Calculated properties

a-InGaZnO4 at a low density of 5.24 g/cm³, O atom (bonded to 2 In and 1 Ga; 3.68 Å from the defect) at an O vacancy holding one H (charge -1; as H on metal; the missing O was bonded to 2 In and 2 Zn; nearest metals In at 1.5 Å, In at 2.1 Å, Zn at 2.5 Å, Zn at 2.6 Å and Ga at 3.9 Å) by r2SCAN meta-GGA (remark: not checked against measurements; a learned potential made the glass; metals trap two of the electrons, and in HSE06 such forms are almost never as stable as charge +1; without the cell's charged background, about 0.2 eV higher per unit of positive charge; with the core hole its sign may differ) => O 1s BE shift (initial state only) vs. mean O BE of the defect-free film -0.65 eV, ΔEB(O 1s, initial state) with respect to the same site in the defect-free cell 0.03 eV